LiMgRh3Zn (P-6) / DFT-PBEsol / phonon-limited resistivity along the most conductive direction at 300 K: 13.76 micro-ohm cm / ratio of the resistivity along the least conductive direction to that along the most conductive: 1.12 / phonon-limited electrical resistivity at 77 K from the Ziman formula: 2.39 micro-ohm cm / temperature coefficient of resistivity (TCR) due to electron-phonon scattering at 300 K: 0.36 % per K / Drude relaxation time at 300 K: 20.5 fs / unscreened plasma energy ħω_p calculated with the PBEsol functional: 4.02 eV
Mg3In (R-3m) / DFT-r2SCAN / phonon-limited resistivity at 300 K along the most conductive direction (r2SCAN): 10.38 micro-ohm cm / resistivity anisotropy ρ_max/ρ_min (r2SCAN): 1.03 / phonon-limited resistivity at 77 K from the Ziman formula (r2SCAN): 1.81 micro-ohm cm / r2SCAN relative temperature coefficient of the electron-phonon resistivity, d(ln ρ)/dT, at 300 K: 0.358 % per K / electron transport lifetime τtr at 300 K (Drude model, r2SCAN): 12.6 fs / Drude plasma frequency calculated with r2SCAN: 6.10 eV